DFT results

We ran DFT (r2SCAN) on Zr2TiCo4As4 (Pm) and found that its magnetic moment is 0.00 μB per atom.

When Mn2CoRu (P4/mmm) is calculated with DFT (r2SCAN), the magnetic moment is 1.82 μB per atom.

When MnPdTe4 (P2/m) is calculated with r2SCAN+rVV10, the magnetic moment is 0.57 μB per atom.

Experimentally, FeCo (CsCl type (B2), Pm-3m) has a saturation moment per atom of 2.35 μB (atomically ordered). When FeCo (C2/m) is calculated with DFT (r2SCAN), the magnetic moment is 2.34 μB per atom.